Calculated properties

[MS2] PtPd2NiGe4 (space group Pm), +3% strain applied along the [001] axis: mean density of states in a window of roughly ±0.2 eV centred on EF = 0.322 states/eV per atom
[MS-PBEl] Co2Rh5Pt (space group I4/mmm): mean density of states in a window of roughly ±0.2 eV centred on EF = 0.938 states/eV per atom, spin polarization near EF = -20.87 %, largest single-site spin moment (m_max) = 2.083 Bohr magnetons
[PBEsol] TiW5 (space group C2/m): mean density of states in a window of roughly ±0.2 eV centred on EF = 0.441 states/eV per atom, G_VRH = 129.0 GPa, E_Hill = 335.8 GPa, isotropic Poisson ratio (VRH) = 0.301, longitudinal wave velocity of the polycrystalline aggregate = 5.137 km/s, speed of sound (shear waves, polycrystal) = 2.740 km/s
[HISS] Hf2CoCu3Al2 (space group P3m1): mean density of states in a window of roughly ±0.2 eV centred on EF = 0.377 states/eV per atom
[OFR2] MoFeIrGe (space group F-43m) (remark: not the ground state): mean density of states in a window of roughly ±0.2 eV centred on EF = 0.816 states/eV per atom, mean carrier speed at the Fermi energy = 2.658 10⁵ m/s, spin polarization near EF = 35.50 %, largest single-site spin moment (m_max) = 2.510 Bohr magnetons
[LDA] LiO (space group Fm-3m): mean density of states in a window of roughly ±0.2 eV centred on EF = 1.178 states/eV per atom, mean carrier speed at the Fermi energy = 2.662 10⁵ m/s, total-energy difference E − E_P63/mmc = 529.8 meV/atom
[r²SCAN+rVV10] Ti2Ir2Co2CdGa (space group P-4m2) (remark: doubtful: the run may have ended in a false, metastable or unconverged electronic or spin state): mean density of states in a window of roughly ±0.2 eV centred on EF = 0.391 states/eV per atom
[LDA] PbNbF6 (space group Fm-3m) (remark: doubtful: the average over energy may be far from the value at the Fermi level itself, and can even change the other way): mean density of states in a window of roughly ±0.2 eV centred on EF = 1.727 states/eV per atom